Computed values

Compound; Symmetry; System; Functional; Remark; net reaction energy per atom removed [eV]
NiCl2 (bulk); R-3m; etch reaction NiCl2(s) + CO(g) → NiCl2(CO)(g); ωB97M-V//r2SCAN+rVV10; "only r2SCAN+rVV10 has a lab check's verdict; another spin state is close in energy"; 2.22
HfF4(100) with an extra HfF4 formula unit; -; reaction Hf* + 4 F* + 4 Hhfac(g) → Hf(hfac)4(g) + 4 HF(g) at the added Hf atom (originally bonded to 6 F), 1.52 nm^2 surface supercell; ωB97M-V//r2SCAN+rVV10; r2SCAN+rVV10 missed its lab check on which materials etch; 1.19